Relaxed structures from a DFT study of Pt on Mo's site in free-standing monolayer 2H-MoSe2

They can include metastable forms and reference structures, such as a clean host or a free molecule. Learned potentials proposed many of the starting structures, and made any amorphous part.

A slab (Mo35PtSe72), relaxed in rev-vdW-DF2:
108
Lattice="19.8217 0 0 -9.9108 17.1661 0 0 0 19" pbc="T T F"
Se 8.077 16.107 7.635
Se 13.194 1.91 7.82
Se 16.521 1.949 7.805
Se 11.557 4.771 7.841
Se 14.863 4.78 7.84
Se 9.91 7.623 7.841
Se 13.214 7.629 7.839
Se 1.639 10.481 7.848
Se 4.936 10.47 7.83
Se 8.251 10.471 7.82
Se 11.571 10.482 7.84
Se -0.014 13.345 7.848
Se 3.27 13.332 7.813
Se 6.557 13.291 7.769
Se 9.949 13.332 7.805
Se 1.625 16.206 7.83
Se 4.879 16.199 7.769
Se 6.595 1.909 7.891
Se 9.898 1.907 7.852
Se -1.639 4.803 7.864
Se 1.661 4.784 7.896
Se 4.95 4.757 7.891
Se 8.251 4.764 7.862
Se -3.304 7.635 7.851
Se 0.001 7.632 7.872
Se 3.301 7.626 7.866
Se 6.6 7.618 7.852
Se -4.951 10.487 7.851
Se -1.656 10.488 7.854
Se -6.571 13.345 7.864
Se -3.301 13.351 7.872
Se -4.938 16.213 7.896
Se -1.656 16.211 7.866
Se -0.017 1.925 8.006
Se 3.287 1.898 7.972
Se -8.254 16.189 8.006
Mo 8.229 14.274 9.379
Mo 6.566 17.155 9.38
Mo 8.264 2.861 9.541
Mo 11.56 2.861 9.511
Mo 14.848 2.854 9.492
Mo -3.308 5.733 9.526
Mo 6.61 5.726 9.541
Mo 9.911 5.722 9.52
Mo 13.211 5.725 9.513
Mo -1.659 8.589 9.533
Mo 1.652 8.592 9.538
Mo 4.955 8.587 9.525
Mo 8.258 8.58 9.511
Mo 11.563 8.578 9.513
Mo 14.86 8.58 9.52
Mo -6.6 11.434 9.526
Mo -3.302 11.435 9.533
Mo -0.004 11.442 9.525
Mo 3.297 11.442 9.507
Mo 6.592 11.425 9.49
Mo 9.896 11.431 9.492
Mo -1.644 14.301 9.538
Mo 1.646 14.3 9.507
Mo 4.936 14.294 9.453
Mo 0.004 17.164 9.525
Mo 3.28 17.163 9.49
Mo 4.972 2.87 9.587
Mo 18.093 2.937 9.56
Mo 1.644 2.964 9.635
Mo 0.006 5.743 9.564
Mo 3.312 5.744 9.563
Mo 11.59 14.199 9.56
Mo -4.935 14.299 9.563
Mo -6.522 17.108 9.634
Mo -3.28 17.163 9.563
Pt 0.571 0.33 9.802
Se 8.398 16.292 10.896
Se 6.614 13.373 11.118
Se 4.978 16.207 11.118
Se 6.638 1.91 11.236
Se 9.927 1.906 11.199
Se 13.21 1.897 11.174
Se 16.487 1.858 11.152
Se -1.681 4.822 11.238
Se 4.973 4.793 11.236
Se 8.272 4.776 11.206
Se 11.565 4.767 11.187
Se 14.853 4.753 11.181
Se -3.318 7.636 11.2
Se 6.614 7.644 11.199
Se 9.91 7.632 11.187
Se 13.207 7.625 11.191
Se -0.006 7.661 11.218
Se 3.314 7.665 11.218
Se -4.957 10.474 11.2
Se -1.65 10.492 11.206
Se 1.657 10.506 11.198
Se 4.955 10.506 11.185
Se 8.248 10.491 11.174
Se 11.542 10.486 11.18
Se -6.576 13.299 11.238
Se -3.279 13.33 11.218
Se 0.016 13.348 11.198
Se 9.852 13.349 11.152
Se 3.316 13.359 11.165
Se -1.616 16.204 11.217
Se 1.665 16.205 11.185
Se 3.335 1.925 11.273
Se 1.672 4.865 11.276
Se -4.862 16.181 11.276
Se -0.034 2.132 11.365
Se -8.083 16.07 11.364
